First-principles data

## Ta diffusion along the Σ13 (31-40)[0001] symmetric tilt grain boundary in hcp Ru
r2SCAN meta-GGA results
remark: this method missed its lab check
migration barrier of the Ta_Ru–V_Ru complex in the [0001] direction: 1.73 eV
migration barrier of the Ta_Ru–V_Ru complex in the [5-720] direction: 2.07 eV